Simulation summary

| crystal | system | method | remark | result |
|---|---|---|---|---|
| Al(CH₂CHCH₂)(C₂H₅)₂* dissociation into Al(C₂H₅)₂* and CH₂CHCH₂* on the Al/Ni-terminated NiAl(110) surface | - | RPBE//rev-vdW-DF2 | - | transition-state energy referenced to the vapour-phase reactant 0.12 eV |
| single gas-phase pair of neutral Be and Sc atoms | vs. Ecm, classical scattering on the repulsive part of V(r), lowest state found | scalar-relativistic r²SCAN | not checked against measurements | diffusion cross-section Q⁽¹⁾ at E = 100 eV 1.85 Å²; diffusion cross-section Q⁽¹⁾ at E = 300 eV 0.915 Å²; diffusion cross-section Q⁽¹⁾ at E = 1000 eV 0.357 Å²; diffusion cross-section Q⁽¹⁾ at E = 3000 eV 0.131 Å² |
| vacant Ru site in amorphous Ru₅₀Ta₅₀ | averaged over sites | RPBE on r²SCAN geometries | not checked against measurements; a learned potential made the glass; only 2 sites gave a value; sites were chosen for an easy hop of the host's atom | vacancy formation energy with μ_Ru = E_bulk(Ru) 2.04 eV |
| Mg impurity at the hcp Ru (101̄1)[12̄10] symmetric tilt GB | Ru-site substitution, solute areal density 2.53 nm⁻² | r2SCAN meta-GGA | - | minimum Mg-Ru internuclear distance 2.63 Å; Bader partial charge on the Mg solute 1.60 e; grain boundary expansion relative to the clean boundary, measured along the boundary normal 0.05 Å |